Calculated properties

DFT (PBEsol) predicts that GaIrTaLi (F-43m) has an electron effective mass m* of 0.36 m_0.
GLLB-SC gives Sr2NBr (R3m) an electron effective mass m* of 0.31 m_0.
r²SCAN+rVV10 gives ordered MoOBr0.5Cl3.5 (P1) an electron effective mass m* of 1.76 m_0.
DFT (PBEsol) predicts that PbBaTe2 (R-3m) has an electron effective mass m* of 0.20 m_0.
r²SCAN+rVV10 predicts that MgSiP2O8 (C2/m) has an electron effective mass m* of 0.47 m_0.
HSE06+D3(BJ) predicts that Sb3AsS2Se4 (Cm) has an electron effective mass m* of 0.51 m_0.
DFT (PBEsol) gives Sr4SbBiO (I4mm) an electron effective mass m* of 0.19 m_0.
SG4 predicts that ScSrPO (Pmc2_1) (remark: doubtful) has an electron effective mass m* of 0.52 m_0.